crystal & system & functional & remark & result \\
\hline
HfO$_{2}$:(Al,F) in the polar Pca2₁ phase, 12.5% cation-site Al and 6.25% anion-site F & stress-free, one quasi-random Hf28Al4O60F4 cell, uniform polarization reversal with oxygen crossing the cation planes, through Pbcm & r2SCAN meta-GGA & the same calculation in r2SCAN+rVV10 missed its lab check; a more distorted form of the stress-free polar phase is lower; real films switch at far lower fields & intrinsic coercive field from the path's steepest slope (forward) 16.7 MV/cm; intrinsic coercive field from the path's steepest slope (backward) 16.7 MV/cm \\
reactant complex of the gas-phase reaction MoO2Br2 + SiF(OH)(OSiH3)2 → MoO2(OSiF(OSiH3)2)Br + HBr & singlet; second reactant: a molecular model of a silanol beside a fluoride; surface modeled: silica & ωB97X-D3(BJ) & - & Mo-Br distance (bond that the reaction breaks) 2.43 Å; Mo-Br Mayer bond order (bond that the reaction breaks) 0.97; H-O distance (bond that the reaction breaks) 0.96 Å; H-O Mayer bond order (bond that the reaction breaks) 0.91; Mo-O distance (bond that the reaction forms) 2.46 Å; Mo-O Mayer bond order (bond that the reaction forms) 0.19 \\
MoOCp adsorbed on Mo(110) & - & rev-vdW-DF2 & - & Mo-O bond length within the adsorbate 2.07 Å \\
fluorinated α-phase Al$_{2}$O$_{3}$(0001) with 15.3 F per square nanometre & ligand transfer F* + GeCl4 → Cl* + GeFCl3, which hands Cl to a top Al atom (originally bonded to 3 O and 3 F), 1.37 nm² cell & HSE06-D3(BJ)//r2SCAN+rVV10 & not checked against measurements & adsorption energy before reaction (negative if bound) -0.43 eV; reaction energy (from the separated reactants to the separated products, in the surface's lowest form found) 1.13 eV \\
gas-phase dissociative electron attachment e⁻ + 1-C6H12 → CH3CH2CH2CHCHCH2 + H⁻ & parent molecule: 1-hexene & r2SCAN-D4//ωB97X-D3(BJ) & not checked against measurements & thermochemical threshold energy at 0 K 2.58 eV \\
H-covered Si(001)-(2×1) with unrebonded SB step edges, apart from the reacting sites & reaction SiH2Cl* + H* → SiH2* + HCl(g) (elimination from an adsorbed fragment; the group's Cl leaves with the other site's H) at two neighbouring atoms of a step's edge (Si-SiH2Cl and Si-H), 4.73 nm² cell & rev-vdW-DF2//r2SCAN+rVV10 & not checked against measurements; a lower path may exist & activation barrier 2.64 eV \\
Ruddlesden-Popper Ba2TiO4 & (001) film at -2% biaxial strain, space group I4/mmm, the ideal Ruddlesden-Popper cell's axes a ≤ b & PBEsol on r2SCAN+rVV10 geometries & not checked against measurements & mean Born effective charge of Ba along a 2.74 e; mean Born effective charge of Ba along b 2.74 e; mean Born effective charge of Ba along c 2.82 e; mean Born effective charge of Ti along a 6.97 e; mean Born effective charge of Ti along b 6.97 e; mean Born effective charge of Ti along c 4.77 e \\
splitting of chemisorbed SiHI into adsorbed SiI and a hydrogen adatom on Si-terminated NiSi$_{2}$(111) & - & harmonic transition-state theory on rev-vdW-DF2 & this method missed its lab check on barriers & log10 of the forward rate constant in s⁻¹ (200 °C) 10.4; log10 of the forward rate constant in s⁻¹ (300 °C) 10.9; log10 of the forward rate constant in s⁻¹ (400 °C) 11.2; log10 of the backward rate constant in s⁻¹ (300 °C, per site at unit coverages) 8.8 \\
the third transition state in the aqueous cleavage of the Si-O bond of Si(OSiH3)(OH)2-OSiH3 (a cluster model of SiO2) by HF with H3PO4 & 3 further explicit waters, etchant at 1 mol/L, its parts already together, associative path; at this point: Si-O breaks & ωB97M-V/SMD//B3LYP-D4 & - & Si-O Wiberg bond order (bond to the leaving group) 0.21; intrinsic atomic orbital charge on the central Si 1.94 e; intrinsic atomic orbital charge on the leaving O -0.86 e \\
organosilicate glass (SiCOH) with one methyl group to three Si (modelled as Si30C10O55H30) & one Cl2 molecule, at one cell's bottleneck, centred 1.67 Å from the nearest atom of the undisturbed glass, closest contact Cl to H 2.56 Å & transition-state theory on r2SCAN+rVV10 & not checked against measurements; the glass is a bond-switching model; the top is approximate, as no saddle converged; uncertain by an order of magnitude or more; a real film may be far more permeable & log10 of the permeability in mol/(m s Pa) (that cell's, dilute gas, 200 °C) -14.6; log10 of the permeability in mol/(m s Pa) (that cell's, dilute gas, 400 °C) -14.7 \\
isolated system of one neutral yttrium atom and one neutral hafnium atom & lowest electronic state found & scalar-relativistic r2SCAN & - & highest occupied orbital energy (0.8 Å apart) -4.52 eV; highest occupied orbital energy (0.9 Å apart) -4.77 eV; highest occupied orbital energy (1 Å apart) -4.24 eV; highest occupied orbital energy (1.1 Å apart) -4.00 eV; highest occupied orbital energy (1.2 Å apart) -4.09 eV; highest occupied orbital energy (1.3 Å apart) -3.27 eV \\
Ru(0001) surface alloy with 25 at.% Ta in the outermost layer & - & RPBE & the added element's arrangement is assumed & work function 4.75 eV \\
zinc-blende GaAs & C-H pair (C$_\text{As}$–H$_\text{i}$), charge 0, C3v symmetry, local vibrational mode: the highest of 4, mainly a stretch of C-H & r2SCAN meta-GGA & - & share of the mode's kinetic energy (on the defect's H) 0.93; share of the mode's kinetic energy (on the defect's C) 0.07; angle of the motion from a ⟨111⟩ direction (for the defect's H) 0 degrees \\
the asymmetric 46.4° grain boundary (12 -11 5)/(16 -3 -5) (Σ29) in fcc Ir & - & PBEsol + spin-orbit coupling + Landauer transport & the same calculation in r2SCAN missed its lab check & specific resistance 0.629 fΩ m²; mean electron reflection probability (incident from the (12 -11 5) grain) 53.9 %; mean electron reflection probability (incident from the (16 -3 -5) grain) 55.4 %; Landauer conductance per area 0.8684 ×10¹⁵ S/m² \\
polar orthorhombic (Pca21) ZrO2 with Y on 6.25% of the cation sites and compensating vacancies on 1.56% of the O sites, with the dopants filling adjacent cation planes in turn, normal to the polar phase's b axis & stress-free, Zr30Y2O63 cell, uniform polarization reversal with the polar and spacer layers swapping roles & GGA-PBEsol & not checked against measurements & switching barrier 28.0 meV per formula unit; energy of the reversed state relative to the start, with the dopants left in place 10.1 meV per formula unit; spontaneous polarization (half the charge switched along c) 48.7 μC/cm² \\
orthorhombic Mo$_{2}$C & r2SCAN structure, axes a < c < b & r2SCAN + Boltzmann transport with a constant mean free path & this method missed its lab check; the bands' parts of the mean Hall coefficient nearly cancel, so unequal scattering could change even its sign & apparent carrier density from the size of the mean Hall coefficient at 295 K 5.79 ×10²² cm⁻³; Hall mobility at 295 K per nm of mean free path 1.02 cm²/(V s) \\